First-principles data

| Formula | Space group | System | Functional | Remark | Defect–dislocation binding energy for q = +1, positive for attraction [eV] |
|---|---|---|---|---|---|
| GaN | P6_3mc | Ge substituting for Ga at an a-type threading edge dislocation (TED), Burgers vector 1/3⟨11-20⟩, line along [0001], glide plane (1-100), core structure: 5/7 ring, one defect per 10.4 Å of line | dielectric-dependent r2SCAN hybrid on r2SCAN geometries | the same calculation in r2SCAN missed its lab check in Si | 0.86 |